First-principles data

| formula | symmetry | system | functional | remark | result |
|---|---|---|---|---|---|
| FeCo3 | Pm-3m | - | DFT-LDA | doubtful | mean Fermi velocity 2.623 10⁵ m/s |
| V2SiGe | Pmmm | - | DFT-LDA | doubtful | mean Fermi velocity 4.063 10⁵ m/s |
| WMn2Sn | Fm-3m | +3.6% biaxial strain in the (001) plane | GGA-PBE | - | mean Fermi velocity 2.389 10⁵ m/s; energy relative to the unstrained cell 42.28 meV/atom; mean in-plane stress, positive in tension 12.82 GPa |
| MgZnSe2 | P4/mmm | +4.5% shear strain between [110] and [001] | DFT-LDA | - | mean Fermi velocity 3.430 10⁵ m/s |
| AgSb3 | Pm-3m | - | GGA-PBEsol | doubtful | mean Fermi velocity 6.886 10⁵ m/s |
| ZnCuO2 | P4mm | - | r2SCAN meta-GGA | - | mean Fermi velocity 5.488 10⁵ m/s |
| Mn2SeTe | P-6m2 | using the Mn2STe cell parameters | GGA-PBE | - | mean Fermi velocity 3.479 10⁵ m/s; largest spin moment on one atom 3.828 μB |
| L12 Au3Cu | - | uniaxial strain ∥ [001]: -1% | r2SCAN meta-GGA | - | mean Fermi velocity 8.989 10⁵ m/s; energy relative to the unstrained cell 0.392 meV/atom; uniaxial stress, positive in tension -0.688 GPa |